Computed values

We ran PBEsol on Er₂Rh₃Si (R-3m, No. 166) and found that its shear modulus μ is 66 GPa and its modulus of elasticity in tension is 174 GPa.
We ran r2SCAN on KI3 (Pnma) and found that its shear modulus μ is 4 GPa and its modulus of elasticity in tension is 9 GPa.
When rock salt LuTe is calculated with r2SCAN, the shear modulus μ is 21 GPa and the modulus of elasticity in tension is 59 GPa.
When BaMg₂Se₃ (Cmcm, No. 63) is calculated with r²SCAN+rVV10, the shear modulus μ is 24 GPa and the modulus of elasticity in tension is 62 GPa.
We ran r2SCAN on TiTaSbO6 (P-1) and found that its shear modulus μ is 68 GPa and its modulus of elasticity in tension is 172 GPa.
When MoN₂ (P-6m2, No. 187) is calculated with r2SCAN, the shear modulus μ is 218 GPa and the modulus of elasticity in tension is 541 GPa.
When BaTiF₆ (R-3m, No. 166) is calculated with r²SCAN+U+rVV10, the shear modulus μ is 29 GPa and the modulus of elasticity in tension is 76 GPa.
When Dy₂Mn₁₂P₇ (P-6, No. 174) is calculated with r2SCAN, the shear modulus μ is 78 GPa and the modulus of elasticity in tension is 181 GPa.
We ran r2SCAN on Y₈ThN₆ (R-3, No. 148) and found that its shear modulus μ is 53 GPa and its modulus of elasticity in tension is 135 GPa.
When Mn₂Pd₅Sn (Pbam, No. 55) is calculated with r²SCAN+rVV10, the shear modulus μ is 59 GPa and the modulus of elasticity in tension is 158 GPa.
We ran r²SCAN+U on Co₃AlO₆ (R3, No. 146) and found that its shear modulus μ is 168 GPa and its modulus of elasticity in tension is 417 GPa.
We ran r2SCAN on U₂Co₃Si (P6₃/mmc, No. 194) and found that its shear modulus μ is 85 GPa and its modulus of elasticity in tension is 220 GPa.